Calculated properties

ωB97M-V//ωB97X-D3(BJ) gives the gas-phase dissociation SbH2(tBu)⁺ → SbH2 + tBu⁺ (remark: not checked against measurements) an E_diss at 0 K of 0.47 eV. ωB97M-V//ωB97X-D3(BJ) predicts that SiFI₂⁻(g) → SiFI(g) + I⁻(g) (remark: not checked against measurements) has an E_diss at 0 K of 1.50 eV. ωB97M-V//ωB97X-D3(BJ) predicts that the gas-phase dissociation AlCl3(thf)⁺ → AlCl2(thf) + Cl⁺ (thf: tetrahydrofuran) (remark: not checked against measurements) has an E_diss at 0 K of 8.55 eV. ωB97M-V//ωB97X-D3(BJ) predicts that the gas-phase dissociation TaCl2(OEt)⁺ → TaCl2 + OEt⁺ (rearranged) (remark: not checked against measurements; a ground state's spin is unsure) has an E_diss at 0 K of 4.54 eV.